DFT results

| Crystal | Space group | System | Functional | Remark | Result |
|---|---|---|---|---|---|
| BaIrNiAs<sub>2</sub> | I-4m2, no. 119 | - | hybrid DFT (HSE06) | - | calculated band gap 0.00 eV |
| Ti<sub>2</sub>AlCu | P4/mmm, no. 123 | - | HSE12 | - | calculated band gap 0.00 eV |
| NaLuO<sub>2</sub> | P6<sub>3</sub>/mmc, no. 194 | - | DFT-LDA | - | calculated band gap 3.35 eV |
| Mg<sub>4</sub>SeTe<sub>3</sub> | R3m, no. 160 | - | DFT (r2SCAN) | without LO-TO splitting | top optical phonon 307 cm-1 |
| Ga2Al2P3Sb | R3m | - | RS-DDH | - | calculated smallest direct gap 0.749 eV |
| SnSi<sub>9</sub> | Imm2, no. 44 | - | r2SCAN0 | doubtful | calculated band gap 1.48 eV |
| RbKLaYO4 | P2/m | - | DFT (PBEsol) | - | mean electron mass 0.66 m_e |
| ScAs<sub>3</sub>Se<sub>6</sub> | R3m, no. 160 | at the lattice parameters of ScSb<sub>3</sub>Se<sub>6</sub> | evGW0@r2SCAN | - | calculated band gap 0.76 eV |
| silver metaphosphate (AgPO<sub>3</sub>) | C2/m, no. 12 | - | DFT-LDA | doubtful | hole mass (harmonic mean over directions) 1.093 m_e |
| W<sub>2</sub>SiGe | Cmmm, no. 65 | - | DFT (PBEsol) | - | lowest optical phonon at the zone centre (negative if imaginary) -146.6 cm⁻¹ |
| NiPdAg<sub>2</sub>O<sub>4</sub> | P2/m, no. 10 | under biaxial strain of +2% in the (001) plane, other dimensions fixed | DFT (PBEsol) | without LO-TO splitting | top optical phonon 601 cm-1 |
| PbCd<sub>3</sub>Se<sub>2</sub>S<sub>2</sub> | C2, no. 5 | - | DFT-LDA | - | mean electron mass 0.48 m_e |